Calculated properties

Calculations on the (N_O–Sc_Hf) defect complex in m-hafnium oxide (charge -1, spin 1/2, on the O site with 4 Hf at a mean 2.20 Å, about C1 symmetry, nucleus: O with 2 Hf at 2.04 to 2.10 Å and 1 Sc at 2.07 Å, 2.63 Å from the atom with the most spin, mean of 2 alike) with PBEsol on HSE06 geometries (remark: this charge is never the stable one) yield a ¹⁷O isotropic hyperfine coupling constant of -11.6 MHz, a ¹⁷O dipolar hyperfine coupling T (A∥ = a_iso + 2T) of -7.88 MHz and a Voronoi spin population of the atom of 0.049 electrons.
Calculations on the (Si_Hf–V_O) defect complex in ordered Hf0.5Zr0.5O2 [Pc, monoclinic] (polar orthorhombic phase, Hf and Zr in alternate (001) planes, charge +1, spin 1/2, on the O site with 2 Hf and 2 Zr at a mean 2.19 Å, about C1 symmetry, nucleus: O with 2 Zr at 2.03 to 2.18 Å and 1 Hf at 2.09 Å, 3.5 Å from the atom with the most spin) with PBEsol on HSE06 geometries (remark: this charge is never the stable one) yield a ¹⁷O isotropic hyperfine coupling constant of -4.25 MHz, a ¹⁷O dipolar hyperfine coupling T (A∥ = a_iso + 2T) of -2.51 MHz, an electric quadrupole interaction constant eQV_zz/h of O-17 of 1.57 MHz and a Voronoi spin population of the atom of 0.031 electrons.
With r²SCAN on HSE06 geometries, we obtain for an Y_Zr center in m-zirconia (charge 0, spin 1/2, about C1 symmetry, nucleus: O with 2 Zr at 2.00 to 2.12 Å and 1 Y at 2.17 Å, 2.89 Å from the atom with the most spin) (remark: a lower, rearranged state exists; in a test radical the isotropic part was over 25% off the all-electron value) a ¹⁷O isotropic hyperfine coupling constant of -8.47 MHz and a ¹⁷O dipolar hyperfine coupling T (A∥ = a_iso + 2T) of -7.98 MHz.
Calculations on the (Ca_Al–Ga_Al) defect complex in alpha-alumina [R-3c, rhombohedral] (charge 0, spin 1/2, about C1 symmetry, nucleus: O with 4 Al at 1.86 to 1.99 Å, 2.56 Å from the atom with the most spin) with DD-PBE0 on HSE06 geometries yield a ¹⁷O isotropic hyperfine coupling constant of -5.68 MHz, a ¹⁷O dipolar hyperfine coupling T (A∥ = a_iso + 2T) of -6.00 MHz, an electric quadrupole interaction constant eQV_zz/h of O-17 of 2.09 MHz and a Voronoi spin population of the atom of 0.031 electrons.